Simulation summary

formula, space group, case, theory, result
HgOs5Ti6, "P4/mmm, tetragonal", -, DFT (r2SCAN), incompressibility 218 GPa
Ir2TiZn, "Fm-3m, cubic", -, DFT (r2SCAN), incompressibility 250 GPa
P2Sc3Te, "P-3m1, trigonal", -, r2SCAN+rVV10, total magnetic moment per atom 0.00 Bohr magnetons per atom
Na5S4V, "Pbca, orthorhombic", temperature: 300, DFT (r2SCAN), "four-phonon scattering rate of heat-carrying phonons normalized to their total rate at 300 K (Boltzmann equation, r2SCAN functional) 7.1 %; phonon mean free path at 50% cumulative lattice thermal conductivity at 300 K (BTE, r2SCAN) 31.2 nm"
tetragonal perovskite O3SnTi, "P4mm, tetragonal", -, r2SCAN+U, modulus of rigidity 41 GPa; modulus of elasticity in tension 104 GPa
Ag4Bi2Sr, "R-3m, rhombohedral", -, optB86b-vdW, total magnetic moment per atom 0.00 Bohr magnetons per atom
MgO2V, "P4/mmm, tetragonal", -, r2SCAN+U, calculated bandgap 1.97 eV
AlBr3La2, "P-3m1, trigonal", -, DFT (r2SCAN), "ωp,min over all directions 0.01 eV; ħω_p (largest principal component) 2.59 eV; ωp,a 2.59 eV; ωp,b 2.59 eV; ħω_p,c 0.01 eV; rms electron velocity at the Fermi level 3.13 10⁵ m/s"
Ba2OSe, Pmmn, -, r2SCAN+rVV10, formation enthalpy -2.59 eV/atom
Cu3O6W, "Ia-3, cubic", -, r2SCAN+U, total magnetic moment per atom 0.00 Bohr magnetons per atom
HfN2Zr, "I4_1/amd, tetragonal", (100) surface plane, DFT (r2SCAN), WF 2.16 eV
Pd3Se4Zn, "P-43n, cubic", -, DFT (r2SCAN), incompressibility 100 GPa
Ti3Al2O, P4132, -, DFT (r2SCAN), modulus of rigidity 112 GPa; modulus of elasticity in tension 271 GPa
AgCu2O12Sr2V3, "I4_1/a, tetragonal", -, r2SCAN+U, volume per atom 12.8 Å³ per atom
B2HfMgO6, "R-3, rhombohedral", temperature: 300, DFT (r2SCAN), lattice thermal conductivity κL in the c direction at 300 K from the phonon BTE with the r2SCAN functional 7.77 W/m-K
AsCdSb, "I2_12_12_1, orthorhombic", -, DFT (r2SCAN), incompressibility 37 GPa